[r2SCAN] Co5Fe3 (Cmmm), (110) facet: surface energy = 2.8 J/m²
[r2SCAN+rVV10] SiI2Br (Pnma), (021) facet: surface energy = 0.1 J/m²
[r2SCAN] Al10MgO16 (R3m), (11-20) facet: surface energy = 2.0 J/m²
[r2SCAN] AlGa4Co (I4/mcm), (112) facet, no spin: surface energy = 1.1 J/m²
[r2SCAN] half-Heusler RhTiSb, (210) facet: surface energy = 1.9 J/m²
[r2SCAN] Ni4MgAs2 (P42/mnm), (110) facet, no spin: surface energy = 1.3 J/m²
[r2SCAN] ordered Cd0.5Zn0.5S (P-4m2), (112) facet: surface energy = 0.5 J/m²
[r2SCAN] Mo4Pr2O15 (P-1), (201) facet: surface energy = 0.5 J/m²
[r2SCAN+rVV10] BiInO2 (P63/mmc), (20-21) surface: surface energy = 1.0 J/m²
[r2SCAN] Co3Fe2Mn (P4/mmm), (103) facet: surface energy = 2.7 J/m²
[r2SCAN+rVV10] LiCaSb (Pnma), (102) surface: surface energy = 0.8 J/m²
[r2SCAN] RuMn4W5 (P4/mmm), (203) facet: surface energy = 2.7 J/m²
[r2SCAN+rVV10] CNS2F5 (P-1), (1-11) facet: surface energy = 0.1 J/m²
[r2SCAN] Ir3CaB2 (P6/mmm), (10-12) facet: surface energy = 2.3 J/m²
[r2SCAN+rVV10] PF5 (P63/mmc), (11-21) facet: surface energy = 0.1 J/m²
[r2SCAN] Ga3Rb (I-4m2), (101) facet (remark: may be polar): surface energy = 0.5 J/m²
[r2SCAN] Au2Sc (I4/mmm), (110) facet: surface energy = 1.2 J/m²
[r2SCAN] Fe5B3 (I4/mcm), (111) facet: surface energy = 2.9 J/m²
[r2SCAN] Ti3NbAl2 (P-3m1), (10-10) surface: surface energy = 2.3 J/m²
[r2SCAN] SnInZr (I41/amd), (114) facet: surface energy = 0.7 J/m²
[r2SCAN] Mn2La3Sb3O14 (R-3m), (21-31) facet (remark: may be polar): surface energy = 1.0 J/m²
[r2SCAN] NiMn3Nb2 (P63/mmc), (11-20) facet: surface energy = 2.2 J/m²
[r2SCAN] Ga4Ti5 (P63/mcm), (10-10) facet: surface energy = 1.8 J/m²
[r2SCAN] AgY3 (Pnma), (021) facet: surface energy = 1.2 J/m²
[r2SCAN] Mg4Rh3Ag (R-3m), (01-18) surface: surface energy = 1.5 J/m²
[r2SCAN+U+rVV10] Cu2Ba2O5 (Pna21), (110) facet: surface energy = 0.7 J/m²
[r2SCAN+rVV10] Bi2Po3 (R-3m), (01-15) surface: surface energy = 0.4 J/m²
[r2SCAN] BiLi2Se3 (P-1), (111) facet (remark: perhaps lowered by a distortion): surface energy = 0.3 J/m²
[r2SCAN+rVV10] ordered AgI1.5Br0.5 (P-1), (13-1) facet: surface energy = 0.3 J/m²
[r2SCAN+rVV10] Tl4SeI2 (Pbam), (010) facet: surface energy = 0.2 J/m²
[r2SCAN] Mo2W2V7 (C2/m), (53-1) facet: surface energy = 3.1 J/m²
[r2SCAN] ThNi2Al (P63/mmc), (11-24) surface, no spin: surface energy = 1.6 J/m²